Crystal  Space group  Case  Theory  Remark  Result  lab value
HgZn2S2Se  No. 156  silver-on-mercury substitution (Ag_Hg), 1 in 4  TASK  doubtful: the moment doesn't fit the electron count, so bands are partly filled on this k-mesh  cell spin magnetic moment 0.560 μ_B; maximum atom-resolved spin moment 0.097 μ_B  -
TiNi3Zn2  No. 164  cobalt-on-nickel substitution (Co_Ni) (next to 1 Ti and 7 Zn), 16.7% Co  WC  -  density of electronic states g(E) within roughly 0.4 eV on either side of the Fermi level 0.725 states/eV per atom  -
GaAl2P2Sb  No. 44  bismuth-on-antimony substitution (Bi_Sb), 1 in 5  r2SCAN  -  substitutional energy 0.7 eV  -
CsHSe  -  thin (100)-oriented layer, about 10 Å thick (on the ordered crystal's own axes), with Na for the outermost Cs  TASK  -  VBM depth below vacuum 5.1 eV  -
Hf3N  P6322  (11-20) surface, 13.8 Å film  optPBE-vdW  -  density of electronic states g(E) within roughly 0.2 eV on either side of the Fermi level 0.868 states/eV per atom  -
ZrCuSn  No. 186  neutral zirconium vacancy defect (Vac_Zr), 36-atom cell, from the pure elements  PET-OMAD-S (machine-learned potential)  -  formation energy 1.7 eV  -
KAg2VO4  No. 121  (100) facet, 8.7 Å film  HSE06  -  calculated energy band gap 2.6 eV  -
InGa7  No. 139  -  PET-OMat-S (machine-learned potential)  doubtful: it relaxed to a cell whose proportions differ from the given one's by over 8%  Debye temperature from elastic constants 170.9 K  -
BeCdO2  No. 122  -  r2SCAN+rVV10  -  calculated min. direct gap 2.018 eV  -
Ga8Te3Se5  No. 6  bromine-on-tellurium substitution (Br_Te) (site 1 of 3), 1 in 6  HSE06+D3(BJ)  -  calculated energy of the lowest unoccupied state relative to the highest occupied state 0.000 eV  -
La2Fe2Al2C  No. 12  lutetium-on-lanthanum substitution (Lu_La), 1 in 8  PBEsol  -  density of electronic states g(E) within roughly 0.4 eV on either side of the Fermi level 0.755 states/eV per atom  -
CaCu2Al2  No. 129  -  r2SCAN  -  lattice parameter a 4.168 Å; cell length c 10.25 Å  -
MgY4AuZn2  No. 166  manganese-on-magnesium substitution (Mn_Mg), 1 in 4  r2SCAN  -  density of electronic states g(E) within roughly 0.4 eV on either side of the Fermi level 0.700 states/eV per atom; spin polarisation in the vicinity of the Fermi level -3.69 %; cell spin magnetic moment 3.986 μ_B; maximum atom-resolved spin moment 4.481 μ_B  -
V2IrCoGe2  Pm  W substituting for V (site 2 of 8), 1 in 16  AM05  doubtful: it includes the strain energy of another functional's geometry  substitutional energy 1.1 eV  -
TiNb7  No. 139  tantalum-on-niobium substitution (Ta_Nb) (site 2 of 3), 1 in 28  PBEsol  -  density of electronic states g(E) within roughly 0.4 eV on either side of the Fermi level 1.484 states/eV per atom  -
scandium oxybromide  -  lutetium-on-scandium substitution (Lu_Sc) in a sheet, 1 in 8  HSE06  -  lattice parameter a 3.579 Å; lattice parameter b 3.966 Å; thickness between the outermost atoms 5.908 Å; average distance from the dopant site to its 4 nearest neighbors 2.216 Å; ΔA_atom/A_atom 1.163 %  -
titanium orthosilicate  No. 88  -  PBEsol  doubtful: it relaxed to a cell whose proportions differ from the given one's by over 8%  orientationally averaged effective hole mass (harmonic average) 1.399 m_e  -
CuGe2P3  No. 44  -  r2SCAN  -  mean atomic volume 19 Å3/atom  -
MnAu2Zn  No. 225  -  HSE06  -  density of electronic states g(E) within roughly 0.2 eV on either side of the Fermi level 0.266 states/eV per atom; spin polarisation in the vicinity of the Fermi level -16.83 %; maximum atom-resolved spin moment 4.473 μ_B  -
corundum-type gallium oxide  -  (0001) facet, 4.5 Å film  LDA  -  EA 4.2 eV  Ga2O3 (β): electron affinity 4 eV (bulk)
Ir4Mg3Si  No. 69  -  HSE06  -  mean atomic volume 14 Å3/atom  -
Ta2Nb2CN3  P-3m1  (11-20) surface, 4.6 Å film  HSE12  doubtful: it includes the strain energy of another functional's geometry  surface energy σ 2.7 J m-2  -
Cr4Ni  No. 69  (010) facet, 5.8 Å film  PBEsol  doubtful  work function Φ 4.9 eV  -
Y2BiO2  I4/mmm  Hf substituting for Bi, 1 in 5  vdW-DF  doubtful: it includes the strain energy of another functional's geometry  substitutional energy 2.7 eV  -
Ti3Ru4Al  No. 69  -  PBEsol  -  mean atomic volume 14 Å3/atom  -
LaYAgAl  P4mm  (110) surface, 10.1 Å film  rev-vdW-DF2  -  work function Φ 3.3 eV  -
LaCrP2O8  No. 147  neutral oxygen vacancy defect (Vac_O) (3-fold site), 36-atom cell  mTASK  -  cell spin magnetic moment 9 μ_B; maximum atom-resolved spin moment 3.201 μ_B  -
Zr3Ta2C5  No. 12  (100) facet, 9.3 Å film  HSEsol  -  work function Φ 4.7 eV  -
GeS2  P42/nmc  I substituting for S, 1 in 16  r2SCAN-L  doubtful: it includes the strain energy of another functional's geometry  substitutional energy 1.5 eV  -
BaMg2PtSi  I4mm  neutral Pt vacancy, 25-atom cell, from the pure elements  PBEsol  -  formation energy 2.1 eV  -
L12 AuCu3  Pm-3m  In substituting for Cu, 8.33% In  r2SCAN  -  density of electronic states g(E) within roughly 0.4 eV on either side of the Fermi level 0.299 states/eV per atom  -
FrInO2  No. 122  (110) facet, 20.2 Å film  HSE06  doubtful: the cell may not be fully relaxed  VBM depth below vacuum 5.3 eV  -